Calculated properties

formula  symmetry  case  functional  result
ZnSiO$_3$  R32, rhombohedral  +2.4% uniaxial strain along [0001]  rigid-ion Morse (force field)  E$_{strained}$ − E$_{unstrained}$ 6.818 meV per atom; σ (uniaxial, tension positive) 10.14 GPa
CrTaSe$_4$  Cmmm, orthorhombic  -  PET-OMat-S (machine-learned potential)  volume 22.6 Å^3/atom